DFT results

Pd2CuSn4 (#166), +2% equibiaxial strain in (11-20); optB88-vdW; density of states within about 0.2 eV of the Fermi level 0.390 states/eV per atom
HfMn2As2 (#139); PBEsol; density of states within about 0.2 eV of the Fermi level 0.808 states/eV per atom
Cu2SnSe2Te (#44); r2SCAN+rVV10; density of states within about 0.2 eV of the Fermi level 0.036 states/eV per atom
CoPtAl2 (P21), +1.5% uniaxial strain along [100]; optB86b-vdW; density of states within about 0.2 eV of the Fermi level 0.674 states/eV per atom; spin polarisation near the Fermi level -16.40 %; largest spin moment on one atom 0.508 μB
W3Co2Al3 (#189), +2.4% equibiaxial strain in (11-20); PBEsol; density of states within about 0.2 eV of the Fermi level 0.712 states/eV per atom; energy relative to the unstrained cell 15.17 meV/atom; mean in-plane stress, positive in tension 7.285 GPa
MgLa3N (Pmmm); HSE06; density of states within about 0.2 eV of the Fermi level 0.800 states/eV per atom
Mn2Pd3Ni (#12), uniaxially strained by -2.4% along [010]; r2SCAN; density of states within about 0.2 eV of the Fermi level 0.551 states/eV per atom; spin polarisation near the Fermi level -49.66 %; largest spin moment on one atom 4.072 μB
VNi3AlGa (#99); LDA; density of states within about 0.2 eV of the Fermi level 0.813 states/eV per atom